First-principles data

r2SCAN meta-GGA gives orthorhombic La2PdSi (space group Amm2) a La 5d contribution to N(EF) in states per eV per La atom of 0.49, a La 4f contribution to N(EF) in states per eV per La atom of 0.064, a Pd 4d contribution to N(EF) in states per eV per Pd atom of 0.12 and a Si 3p contribution to N(EF) in states per eV per Si atom of 0.34.
r2SCAN meta-GGA predicts that Rh2AgB (space group P-3m1) has a Rh 4d contribution to N(EF) in states per eV per Rh atom of 0.71, an Ag 4d contribution to N(EF) in states per eV per Ag atom of 0.071 and a B 2p contribution to N(EF) in states per eV per B atom of 0.077.
r2SCAN meta-GGA predicts that tetragonal V3MnPd12 (space group P4/mmm) has a V 3d contribution to N(EF) in states per eV per V atom of 1.21, a Mn 3d contribution to N(EF) in states per eV per Mn atom of 0.14 and a Pd 4d contribution to N(EF) in states per eV per Pd atom of 0.44.
r2SCAN meta-GGA predicts that hexagonal Pr2Mn3Cu9P7 (space group P-6) has a Pr 5d contribution to N(EF) in states per eV per Pr atom of 0.15, a Mn 3d contribution to N(EF) in states per eV per Mn atom of 0.12, a Cu 3d contribution to N(EF) in states per eV per Cu atom of 0.037 and a P 3p contribution to N(EF) in states per eV per P atom of 0.098.
r2SCAN meta-GGA gives Ca9Al4 (space group I4/m) a Ca 3d contribution to N(EF) in states per eV per Ca atom of 0.52 and an Al 3p contribution to N(EF) in states per eV per Al atom of 1.16.
r2SCAN meta-GGA gives rhombohedral Sc4Rh2PtSn (space group R-3m) a Sc 3d contribution to N(EF) in states per eV per Sc atom of 0.33, a Rh 4d contribution to N(EF) in states per eV per Rh atom of 0.46, a Pt 5d contribution to N(EF) in states per eV per Pt atom of 0.24, a Sn 5s contribution to N(EF) in states per eV per Sn atom of 0.020 and a Sn 5p contribution to N(EF) in states per eV per Sn atom of 0.28.
r²SCAN+rVV10 predicts that tetragonal CaFeP (space group P4/nmm) has a Ca 3d contribution to N(EF) in states per eV per Ca atom of 0.085, a Fe 3d contribution to N(EF) in states per eV per Fe atom of 0.19 and a P 3p contribution to N(EF) in states per eV per P atom of 0.043.
r²SCAN+rVV10 predicts that rhombohedral Ge3Te4 (space group R-3m) has a Ge 4s contribution to N(EF) in states per eV per Ge atom of 0.30, a Ge 4p contribution to N(EF) in states per eV per Ge atom of 0.12, a Te 5s contribution to N(EF) in states per eV per Te atom of 0.010 and a Te 5p contribution to N(EF) in states per eV per Te atom of 0.72.
r2SCAN meta-GGA predicts that tetragonal Ta3BC2 (space group I4/mmm) has a Ta 5d contribution to N(EF) in states per eV per Ta atom of 0.40, a B 2p contribution to N(EF) in states per eV per B atom of 0.16 and a C 2p contribution to N(EF) in states per eV per C atom of 0.18.
r²SCAN+rVV10 predicts that monoclinic FeCrTe4 (space group P2/m) has a Fe 3d contribution to N(EF) in states per eV per Fe atom of 0.52, a Cr 3d contribution to N(EF) in states per eV per Cr atom of 0.19, a Te 5s contribution to N(EF) in states per eV per Te atom of 0.006 and a Te 5p contribution to N(EF) in states per eV per Te atom of 0.39.
r2SCAN meta-GGA predicts that rhombohedral Ba5Sr24 (space group R3m) has a Ba 5d contribution to N(EF) in states per eV per Ba atom of 0.81 and a Sr 4d contribution to N(EF) in states per eV per Sr atom of 0.72.
r2SCAN meta-GGA gives tetragonal La2Zn4Ga3Al (space group P-4m2) a La 5d contribution to N(EF) in states per eV per La atom of 0.55, a La 4f contribution to N(EF) in states per eV per La atom of 0.078, a Zn 3d contribution to N(EF) in states per eV per Zn atom of 0.013, a Ga 4s contribution to N(EF) in states per eV per Ga atom of 0.024, a Ga 4p contribution to N(EF) in states per eV per Ga atom of 0.31 and an Al 3p contribution to N(EF) in states per eV per Al atom of 0.23.
r2SCAN meta-GGA predicts that tetragonal Mg15In4Sn (space group P4/mmm) has an In 5s contribution to N(EF) in states per eV per In atom of 0.065, an In 5p contribution to N(EF) in states per eV per In atom of 0.68, a Sn 5s contribution to N(EF) in states per eV per Sn atom of 0.040 and a Sn 5p contribution to N(EF) in states per eV per Sn atom of 0.42.
r²SCAN+rVV10 predicts that monoclinic Ba6AgSe2I3 (space group C2/m) has an Ag 4d contribution to N(EF) in states per eV per Ag atom of 0.038, a Ba 5d contribution to N(EF) in states per eV per Ba atom of 0.51, a Se 4p contribution to N(EF) in states per eV per Se atom of 0.031 and an I 5p contribution to N(EF) in states per eV per I atom of 0.018.
r2SCAN meta-GGA predicts that trigonal Nb4Au2CN (space group P-3m1) has a Nb 4d contribution to N(EF) in states per eV per Nb atom of 0.71, an Au 5d contribution to N(EF) in states per eV per Au atom of 0.17, a C 2p contribution to N(EF) in states per eV per C atom of 0.089 and a N 2p contribution to N(EF) in states per eV per N atom of 0.13.
r2SCAN meta-GGA predicts that orthorhombic Ti3Ge (space group Pmmn) has a Ti 3d contribution to N(EF) in states per eV per Ti atom of 0.76, a Ge 4s contribution to N(EF) in states per eV per Ge atom of 0.005 and a Ge 4p contribution to N(EF) in states per eV per Ge atom of 0.072.
r2SCAN meta-GGA predicts that triclinic Mg2PtSn2 (space group P-1) has a Pt 5d contribution to N(EF) in states per eV per Pt atom of 0.21, a Sn 5s contribution to N(EF) in states per eV per Sn atom of 0.046 and a Sn 5p contribution to N(EF) in states per eV per Sn atom of 0.52.
r2SCAN meta-GGA gives tetragonal Mn2Fe (space group I4/mmm) a Mn 3d contribution to N(EF) in states per eV per Mn atom of 0.74 and a Fe 3d contribution to N(EF) in states per eV per Fe atom of 0.72.
r2SCAN meta-GGA predicts that rhombohedral MnZr3Se6 (space group R-3) has a Mn 3d contribution to N(EF) in states per eV per Mn atom of 0.23, a Zr 4d contribution to N(EF) in states per eV per Zr atom of 0.82 and a Se 4p contribution to N(EF) in states per eV per Se atom of 0.092.
r2SCAN meta-GGA gives tetragonal HfRh6Sb (space group P4/mmm) a Hf 5d contribution to N(EF) in states per eV per Hf atom of 0.25, a Rh 4d contribution to N(EF) in states per eV per Rh atom of 0.55, a Sb 5s contribution to N(EF) in states per eV per Sb atom of 0.018 and a Sb 5p contribution to N(EF) in states per eV per Sb atom of 0.16.
r2SCAN meta-GGA predicts that orthorhombic Th2CoB10 (space group Pbam) has a Th 6d contribution to N(EF) in states per eV per Th atom of 0.22, a Th 5f contribution to N(EF) in states per eV per Th atom of 0.24, a Co 3d contribution to N(EF) in states per eV per Co atom of 0.55 and a B 2p contribution to N(EF) in states per eV per B atom of 0.079.
r2SCAN meta-GGA predicts that tetragonal Mg2HfRh5B2 (space group P4/mbm) has a Hf 5d contribution to N(EF) in states per eV per Hf atom of 0.33, a Rh 4d contribution to N(EF) in states per eV per Rh atom of 0.23 and a B 2p contribution to N(EF) in states per eV per B atom of 0.16.
r2SCAN meta-GGA gives hexagonal TbZnSn (space group P63/mmc) a Tb 5d contribution to N(EF) in states per eV per Tb atom of 0.29, a Zn 3d contribution to N(EF) in states per eV per Zn atom of 0.005, a Sn 5s contribution to N(EF) in states per eV per Sn atom of 0.006 and a Sn 5p contribution to N(EF) in states per eV per Sn atom of 0.091.
r2SCAN meta-GGA predicts that hexagonal LaY5Al3 (space group P-62m) has a La 5d contribution to N(EF) in states per eV per La atom of 0.96, a La 4f contribution to N(EF) in states per eV per La atom of 0.12, an Y 4d contribution to N(EF) in states per eV per Y atom of 0.96 and an Al 3p contribution to N(EF) in states per eV per Al atom of 0.29.
r2SCAN meta-GGA predicts that tetragonal WFe5 (space group P4/mmm) has a W 5d contribution to N(EF) in states per eV per W atom of 0.79 and a Fe 3d contribution to N(EF) in states per eV per Fe atom of 0.52.
r2SCAN meta-GGA predicts that La3RhAl (space group C2/m) has a La 5d contribution to N(EF) in states per eV per La atom of 0.80, a La 4f contribution to N(EF) in states per eV per La atom of 0.098, a Rh 4d contribution to N(EF) in states per eV per Rh atom of 0.20 and an Al 3p contribution to N(EF) in states per eV per Al atom of 0.38.
r2SCAN meta-GGA gives La2Cu5Zn (space group Cmcm) a La 5d contribution to N(EF) in states per eV per La atom of 1.08, a La 4f contribution to N(EF) in states per eV per La atom of 0.11, a Cu 3d contribution to N(EF) in states per eV per Cu atom of 0.080 and a Zn 3d contribution to N(EF) in states per eV per Zn atom of 0.010.
r2SCAN meta-GGA predicts that orthorhombic Rh3Ga (space group Imm2) has a Rh 4d contribution to N(EF) in states per eV per Rh atom of 1.15, a Ga 4s contribution to N(EF) in states per eV per Ga atom of 0.12 and a Ga 4p contribution to N(EF) in states per eV per Ga atom of 0.17.
r2SCAN meta-GGA gives SrPd2Ge2 (space group P4/nmm) a Sr 4d contribution to N(EF) in states per eV per Sr atom of 0.41, a Pd 4d contribution to N(EF) in states per eV per Pd atom of 0.28, a Ge 4s contribution to N(EF) in states per eV per Ge atom of 0.050 and a Ge 4p contribution to N(EF) in states per eV per Ge atom of 0.53.
r2SCAN meta-GGA gives hexagonal MgAu5 (space group P-62m) an Au 5d contribution to N(EF) in states per eV per Au atom of 0.067.
r²SCAN+rVV10 predicts that tetragonal Rb4Ag3Cl10 (space group I4/mmm) has an Ag 4d contribution to N(EF) in states per eV per Ag atom of 0.50 and a Cl 3p contribution to N(EF) in states per eV per Cl atom of 0.27.
r2SCAN meta-GGA gives rhombohedral Ca2Au3Sn2 (space group R-3m) a Ca 3d contribution to N(EF) in states per eV per Ca atom of 0.29, an Au 5d contribution to N(EF) in states per eV per Au atom of 0.088, a Sn 5s contribution to N(EF) in states per eV per Sn atom of 0.029 and a Sn 5p contribution to N(EF) in states per eV per Sn atom of 0.50.